Computed values

We ran HISS on the Ba3Sc2Bi4(010) surface (space group #12) (4.9 Å thick film) and found that its ionization energy is 4.0 eV.
When the WTi2SiC4(11-20) surface (space group #156) (6.5 Å thick film) is calculated with DFT-PBEsol, the surface energy is 2.0 J/m2.
We ran r2SCAN+D3(BJ) on SrCu3O4 (space group #65) and found that its largest spin moment on one atom is 0.575 μB.
When MnNiS2O8 (space group #164) is calculated with DFT-PBEsol (remark: doubtful), the mean electron effective mass is 4.28 m_e.
We ran hybrid DFT (HSE06) on the LuTlS2(11-20) surface (space group #166) (7.7 Å thick film) and found that its theoretical smallest direct gap is 2.819 eV.
We ran DFT (r2SCAN) on the (10-11) surface of SrTiO3 (space group R-3) (13.3 Å film) and found that its surface energy is 0.8 J/m2.
We ran r2SCAN+SOC on the WMo10(100) surface (space group #12) (14.3 Å thick film) and found that its density of states within about 0.2 eV of the Fermi level is 0.684 states/eV per atom.
We ran DFT-PBEsol on MgCdZnTe3 (space group C2) and found that its shear modulus (Hill average) is 15.14 GPa, its Young's modulus (Hill average) is 40.59 GPa, its Poisson's ratio (Hill average) is 0.340, its longitudinal speed of sound in a polycrystal is 3.503 km/s, its transverse speed of sound in a polycrystal is 1.724 km/s and its elastic Debye temperature is 182.0 K.
When Sc3CoCu2 (space group #123) is calculated with PET-OMat-S (machine-learned potential), the volume is 17 Å³/atom.
We ran TM on a neutral missing Sn atom (v(Sn)) (14-fold site) in NbCo2Sn (space group #51) (32-atom host supercell, chemical potentials taken from the elemental phases) (remark: doubtful: it includes the strain energy of another functional's geometry) and found that its formation energy is 3.2 eV.
When a neutral Ni vacancy in BaFeNiP2 (space group C2) (30-atom cell) is calculated with DFT (r2SCAN), the density of states within about 0.4 eV of the Fermi level is 0.508 states/eV per atom, the net spin moment of the cell is 0.043 μB and the largest spin moment on one atom is 2.443 μB.
We ran DFT (r2SCAN) on Hg substituting for In (Hg(In)) in Zn2InPN4 (space group #31) (substitution level 1/4) and found that its lattice constant a is 6.440 Å, its lattice constant b is 5.485 Å, its lattice constant c is 5.245 Å, its mean distance from the doped site to its 4 nearest neighbours is 2.280 Å and its change in volume per atom is 0.631 %.
We ran vdW-DF-cx on CsRbV2N4 (space group #216) and found that its formation energy is -1.2 eV/atom.
We ran DFT (r2SCAN) on a (110)-oriented slab of Rh8Pt (approximately 11 Å thick, {100} in cubic notation, with iridium replacing the outermost rhodium) and found that its theoretical band gap is 0.0 eV.
We ran DFT (r2SCAN) on the Ti6AuAs2(10-10) surface (space group #189) (18.2 Å thick film) and found that its work function is 4.0 eV.
We ran DFT (r2SCAN) on the CaPtGe(001) surface (space group #14) (7.0 Å thick film) and found that its density of states within about 0.2 eV of the Fermi level is 0.602 states/eV per atom.